ZnIr2Se4 (No. 227) by HSE06 hybrid DFT => computed energy gap 1.6 eV
CaThCu2Si2 (P-3m1), (01-12) surface by r2SCAN meta-GGA => workfunction 3.7 eV
cation-first AlGaIn2As4/AlGa3As2Sb2 interface with AlGa3As2Sb2 under +0% strain by GGA-PBEsol => absolute barrier strain 0.279 %
ScNiSi3 (No. 65) by r2SCAN meta-GGA => volume 15 Å³ per atom
AlSb–12% AlAs solid solution with 10^19.3 cm⁻³ Ge doping, grown at 800 °C (anion share 0) by HSE (33% exact exchange) defect energies in mass action => decimal logarithm of the hole number density per cubic centimetre 18.82, log10 of the solubility limit in cm⁻³ 19.64, supersaturation in energy terms -0.188 eV
OV⁰ in 3C-SiC at (+0.15, +0.15, −2)% strain by ΔSCF r2SCAN => zero-phonon line energy 1.121 eV
ThAl4C4 (I4/m) by r2SCAN+rVV10 => ρ 5.75 g/cc, energy above the convex hull of competing phases -32 meV/atom, crystal binding energy relative to isolated atoms 6.14 eV atom⁻¹
KCaP (No. 62) by r2SCAN+U, at the ground state's structure => predicted position of the Eu(II) 5d state below the host CB edge 0.38 eV
InSe, doped with 10^17.7 cm⁻³ Cd, grown at 650 °C with anion share 1 by r2SCAN (remark: in holes, at the solubility limit) => log10 doping limit (cm⁻³) 17.44
10^18.94 cm⁻³ Zn-doped GaAs from growth at 600 °C and anion share 0.55 by r2SCAN => decimal logarithm of the hole number density per cubic centimetre 18.94, acceptor ionization energy E_A 0.0222 eV, supersaturation in energy terms -0.570 eV
Cs3C8 (No. 166) by r2SCAN+rVV10 => ρ 2.50 g/cc, energy above the convex hull of competing phases 22 meV/atom, crystal binding energy relative to isolated atoms 5.87 eV atom⁻¹, density of states at the Fermi energy 0.43 per eV per atom
In2O3: In2O3 with 2 Ga, 1 O and 1 Si added, and 3 In removed, in charge state −1, structure 5e1d85 by PBEsol => relative energy (starting structure = 0) -0.34 eV
Ba2ZnCl6 (P21) by r2SCAN+rVV10 => formation enthalpy -2.5 eV atom⁻¹
ThNiSb (Pnma) by r2SCAN meta-GGA => volume 23 Å³ per atom
CsGaSe2-mC16 by r2SCAN+rVV10 => total magnetic moment per atom 0.0 μB per atom
TaSe2Cl2 (No. 2) by r2SCAN+rVV10 => ρ 5.76 g/cc, energy above the convex hull of competing phases 59 meV/atom, crystal binding energy relative to isolated atoms 4.38 eV atom⁻¹